Calculated properties

Calculations on ordered Fe$_{3}$Si$_{0.5}$Ge$_{0.5}$ (No. 123) with PBEsol yield an energy of mixing from Fe3Ge and Fe3Si in the Fm-3m structure of 1.983 meV/atom.